With r2SCAN with semicore states, we obtain for an O atom (bonded to 2 Ga and 2 Zn at 1.84 to 2.29 Å) in amorphous InGaZnO4 (defect-free, quenched sample 6) (remark: such values missed their lab check; a learned potential made the glass) a ¹⁷O quadrupole coupling constant (C_Q) of -2.82 MHz.